DFT results

Compound & Symmetry & Theory & Formation energy [eV per atom] \\
\hline
Mn$_{2}$CuSe$_{4}$ & Fd-3m, No. 227 & r2SCAN meta-GGA & -0.65 \\
Au$_{3}$RhLa$_{2}$ & Pmm2, No. 25 & r2SCAN meta-GGA & -0.79 \\
Sn$_{2}$Zn$_{2}$La$_{3}$ & Immm, No. 71 & r2SCAN meta-GGA & -0.73 \\
Ni$_{3}$Sc$_{2}$Si$_{2}$ & Pbam, No. 55 & r2SCAN meta-GGA & -0.79 \\